Computed values

Within r²SCAN+rVV10, Al_3 on clean TaC(100) (energetically best mounded or standing shape) is found to have a r_min(Al-Al) within the cluster of 2.61 Å, a nearest-neighbor distance to a surface C atom of 1.98 Å, a Q_Bader of the cluster of 1.37 e, a net Hirshfeld spin moment of the cluster of 0.0 μ_B and an E_adh, frozen free-cluster reference (positive = bound) of 5.65 eV.